{"formula": "YCo3Ni2", "sg": "P6/mmm, No. 191", "xc": "r²SCAN", "calculated density [g/cm3]": 7.78}